Calculated properties

1. reaction Ru(C2H5)Cp(CO)2* → Ru(C2H4)Cp(CO)2* + H* on Ru(0001) precovered with 3.8 NH per nm², 1.59 nm² of surface per periodic cell: RPBE//rev-vdW-DF2 (remark: the reactant is unbound in this method, so this means little) ETS − EIS, with the adsorbed reactant as initial state 1.08 eV